First-principles data

## 1,3-cyclohexadiene on Rh(211), 1.07 nm² cell, chd: 1,3-cyclohexadiene
r2SCAN+rVV10//rev-vdW-DF2 results
remark: not checked against measurements; the slab's lower magnetic state isn't used
mean adsorption energy per adsorbate (negative if bound) (0.9 per nm²): -3.33 eV
mean adsorption energy per adsorbate (negative if bound) (1.9 per nm²): -3.30 eV
mean adsorption energy per adsorbate (negative if bound) (2.8 per nm²): -2.57 eV
mean adsorption energy per adsorbate (negative if bound) (3.7 per nm²): -1.93 eV

## zinc blende gallium arsenide, N(As), neutral point defects, number density 1·10²⁰ cm⁻³
HSE06 (partly with r2SCAN force constants) + T-matrix and Boltzmann transport results
remark: the same calculation in r2SCAN missed its lab check
mean phonon-defect scattering rate (0.5 THz): 0.0089 ns⁻¹
mean phonon-defect scattering rate (1 THz): 0.18 ns⁻¹
mean phonon-defect scattering rate (1.5 THz): 1.4 ns⁻¹
mean phonon-defect scattering rate (2 THz): 10 ns⁻¹
mean phonon-defect scattering rate (3 THz): 77 ns⁻¹
mean phonon-defect scattering rate (4 THz): 34 ns⁻¹

## non-crystalline InGaZnO4, O atom (bonded to 1 In, 1 Ga and 2 Zn; 2.94 Å from the defect) at interstitial H (charge -1; as a hydroxyl; nearest metals Zn at 2.6 Å, Zn at 2.7 Å, In at 2.7 Å, Ga at 3.1 Å and Ga at 3.3 Å)
LAK on r2SCAN geometries results
remark: such values missed their lab check; a learned potential made the glass; metals trap two of the electrons, and in HSE06 such forms are almost never as stable as charge +1; includes a lasting rearrangement of the glass
quadrupole coupling C_Q of ¹⁷O: 1.99 MHz

## TiN (100), bare, MoOCl4 adsorbed on a full inhibitor layer of bis(dimethylamino)dimethylsilane (bound by SiMe2(NMe2)2 → SiC4H12N* + C2H6N*; 1.1 per nm²), A = 1.78 nm², P = 10 Pa
transition-state theory on rev-vdW-DF2//r2SCAN+rVV10 results
remark: not checked against measurements; with estimated vibrations
log10 of the equilibrium fractional coverage by the intact molecule, ignoring reactions (400 °C): 0.0

## α-quartz SiO2 in P3221, C on O's site next to C on Si's site, charge +1, C1 symmetry, local vibrational mode: the highest of 3
RPBE at r2SCAN's lattice results
remark: its lab check passed, but had no case like this
harmonic wavenumber: 1447 cm-1

## splitting of surface-bound MoO(NH2)Cl2 into surface-bound MoO(NH2)Cl and one chlorine adatom on the (001) face of beta-Mo2N terminated by molybdenum and nitrogen
harmonic transition-state theory on rev-vdW-DF2 results
remark: this method missed its lab check on barriers; the program warned about an electronic state
log10 of the forward rate constant in s⁻¹ (200 °C): 7.2
log10 of the forward rate constant in s⁻¹ (300 °C): 8.3
log10 of the forward rate constant in s⁻¹ (400 °C): 9.0
log10 of the backward rate constant in s⁻¹ (300 °C, per site at unit coverages): 9.8

## pair of neutral Zr atoms in vacuum, zero of energy at infinitely separated atoms, lowest electronic state obtained
scalar-relativistic Hartree-Fock results
remark: not checked against measurements
interaction energy (0.3 Å apart): 9841.3 eV
interaction energy (0.4 Å apart): 4681.2 eV
interaction energy (0.45 Å apart): 3355.4 eV
interaction energy (0.5 Å apart): 2393.5 eV
interaction energy (0.6 Å apart): 1319.4 eV
interaction energy (0.7 Å apart): 794.0 eV

## the aqueous cleavage of the Si-O bond of Si(OSiH3)2(OH)-OSiH3 (a cluster model of SiO2) by water (helped by H2PO4⁻), 3 further explicit waters, etchant at 1 mol/L, associative path
PBE0-D3(BJ)/SMD//B3LYP-D4 results
remark: this method missed its lab check; the change with temperature is unreliable
log10 of the Eyring rate per bond in s⁻¹ (80 °C, 1 mol/L of etchant): 1.9
log10 of the Eyring rate per bond in s⁻¹ (160 °C, 1 mol/L of etchant): 2.0

## the gas-phase reaction Cu(dmamp) → Cu + dmamp, dmamp: 1-dimethylamino-2-methyl-2-propoxo
PBE0-D3(BJ) results
Cu-O distance to the leaving ligand in the reactant: 1.862 Å
Cu-N distance to the leaving ligand in the reactant: 2.050 Å
total Wiberg-Mayer bond order to the leaving ligand: 0.69
Bader charge on the leaving ligand in the reactant: -0.57 e
electronic dissociation energy to unrelaxed fragments: 313 kJ/mol

## a-Si3N4 with 4.3 NH2/nm² and 4.3 NH/nm², reaction N-H* + Mo(MeCp)(CO)2(NO) → N-Mo(CO)2(NO)* + MeCpH (Mo(MeCp)(CO)2(NO) = dicarbonyl(methylcyclopentadienyl)(nitrosyl)molybdenum) at a full inhibitor layer of acetic acid (bound by AcOH + NH2* → C2H3O2* + NH3; 4.3 per nm²), A = 1.16 nm², P = 10 Pa
transition-state theory on rev-vdW-DF2//r2SCAN+rVV10 results
remark: not checked against measurements; its edge-sharing tetrahedra may be unusually reactive; one patch of a glass that a learned potential made; the slab has a lower form; with estimated vibrations
log10 of the rate constant of the reaction from the adsorbed state in s⁻¹ (250 °C): -14.0

## gas-phase reaction SnMe3(OtBu) → SnMe3 + OtBu
a collision-limit estimate on PBE0-D3(BJ) results
remark: not checked against measurements
log10 of an upper bound on the high-pressure rate constant in s⁻¹ (200 °C): -17.2
log10 of an upper bound on the high-pressure rate constant in s⁻¹ (300 °C): -10.8
log10 of an upper bound on the high-pressure rate constant in s⁻¹ (400 °C): -6.3

## Cl2 on an unsupported h-BN monolayer, adsorbed without dissociation, 0.74/nm²
r2SCAN+rVV10 results
deformation energy of the surface: 0.01 eV
deformation energy of the adsorbate: 0.01 eV
interaction energy of the deformed adsorbate and surface: -0.28 eV
nonlocal dispersion term of the adsorption energy: -0.11 eV
zero-point energy change on adsorption: 0.01 eV
highest harmonic wavenumber of the adsorbate: 490 cm-1

## tBuNH2 adsorbed on bare α-Al2O3(0001), adsorbed without dissociation, 0.73/nm²
r2SCAN+rVV10 results
deformation energy of the surface: 0.35 eV
deformation energy of the adsorbate: 0.05 eV
interaction energy of the deformed adsorbate and surface: -2.63 eV
nonlocal dispersion term of the adsorption energy: -0.33 eV

## NH2 adsorbed on Si(111), with one CH3 on each top Si atom, coverage 0.87 per nm², intact
ωB97M-V//r2SCAN+rVV10 results
remark: not checked against measurements; at best metastable, as a reacted form is lower in r2SCAN+rVV10; a bond of the surface opens
adsorption energy (negative if bound): -0.32 eV

## Σ75 (7-51)[11-2] symmetric tilt grain boundary in rock-salt ZrN
LAK + Landauer transport results
remark: the same calculation in r2SCAN missed its lab check on pure metals' clean boundaries
specific resistance: 1.16 fΩ m²
mean electron reflection probability: 56.7 %
Landauer conductance per area: 0.4898 ×10¹⁵ S/m²

## TiN(001)/monoclinic HfO2(010)/TiN(001) capacitor with excess oxygen (3.7 atoms/nm²), added C atom (bonded to 1 Ti at 1.88 Å and 3 Hf at 2.22 to 2.38 Å; 2.2 Å into the monoclinic HfO2(010) from the electrode's outer plane) at C on O's site (2.2 Å into the monoclinic HfO2(010) from the electrode's outer plane) in a stack
r2SCAN ΔSCF results
remark: atoms' shifts narrowly missed their lab check; one small model of the interface; the oxide's binding energies are probably too high
core-level C 1s binding energy (from the Fermi level, calibrated to one measured line): 280.97 eV